Calculated properties

crystal	space group	theory	result
In$_2$Ga$_3$P$_3$Sb$_2$	R3m	PET-OMAD-S (machine-learned potential)	frequency of the lowest Γ-point optical mode (negative values denote imaginary frequencies) 27.67 cm^-1
XeBr2	I4/mmm	r2SCAN+D4	frequency of the lowest Γ-point optical mode (negative values denote imaginary frequencies) 47.19 cm^-1; ε$_∞$ (isotropic average) 2.730; orientationally averaged refractive index in the long-wavelength limit 1.652; refractive index difference n$_e$ − n$_o$ 0.521
LiYBr$_4$	P2/m	PET-OMAD-S+D3(BJ) (machine-learned potential)	frequency of the lowest Γ-point optical mode (negative values denote imaginary frequencies) 51.74 cm^-1
Sc2PdCu2	I4/mmm	DFT-PBEsol	frequency of the lowest Γ-point optical mode (negative values denote imaginary frequencies) 114.7 cm^-1
BaAg2ZnPb	Imm2	DFT-PBEsol	frequency of the lowest Γ-point optical mode (negative values denote imaginary frequencies) 53.74 cm^-1
Ti$_3$Bi$_2$Sb	Cmcm	MACE-MPA-0 (machine-learned potential)	frequency of the lowest Γ-point optical mode (negative values denote imaginary frequencies) 39.60 cm^-1
LaZnGa$_2$Al$_4$	P4/mmm	MACE-MPA-0 (machine-learned potential)	frequency of the lowest Γ-point optical mode (negative values denote imaginary frequencies) 35.15 cm^-1
Mn$_4$Fe$_2$InGa	Pmmm	PET-OMat-S (machine-learned potential)	frequency of the lowest Γ-point optical mode (negative values denote imaginary frequencies) 99.88 cm^-1
Ti$_3$MoNi$_4$	R$\bar{3}$m	MACE-MPA-0 (machine-learned potential)	frequency of the lowest Γ-point optical mode (negative values denote imaginary frequencies) 83.49 cm^-1
Au$_4$Ag$_5$	I4/mmm	EAM (force field)	frequency of the lowest Γ-point optical mode (negative values denote imaginary frequencies) 70.92 cm^-1
YCr$_4$Cu$_3$O$_{12}$	Im$\bar{3}$	SevenNet-l3i5 (machine-learned potential)	frequency of the lowest Γ-point optical mode (negative values denote imaginary frequencies) 100.2 cm^-1
WTiSi$_3$C$_5$	P3m1	PET-OMat-S (machine-learned potential)	frequency of the lowest Γ-point optical mode (negative values denote imaginary frequencies) 65.28 cm^-1
C$_{10}$H$_8$N$_2$S	P$\bar{1}$	rVV10	frequency of the lowest Γ-point optical mode (negative values denote imaginary frequencies) 57.22 cm^-1
Mg2Cd2S3Se	Cmm2	GAM	frequency of the lowest Γ-point optical mode (negative values denote imaginary frequencies) 54.56 cm^-1
CoFeAs	P4/nmm	DFT-PBEsol	frequency of the lowest Γ-point optical mode (negative values denote imaginary frequencies) 137.5 cm^-1
ZrPdAuTl	F$\bar{4}$3m	DFT-PBEsol	frequency of the lowest Γ-point optical mode (negative values denote imaginary frequencies) 87.42 cm^-1